{"compound": "Ag2Sc3AsTe4", "space_group": "R-3m", "method": "r2SCAN meta-GGA", "total magnetic moment per atom [μB per atom]": 0.00}
{"compound": "HfSnN2", "space_group": "R-3m", "method": "r2SCAN+rVV10", "total magnetic moment per atom [μB per atom]": 0.00}
{"compound": "Tl2ScInS4", "space_group": "R-3m", "method": "r2SCAN+rVV10", "total magnetic moment per atom [μB per atom]": 0.00}
{"compound": "Ta3Os", "space_group": "P4/mmm", "method": "r2SCAN meta-GGA", "total magnetic moment per atom [μB per atom]": 0.00}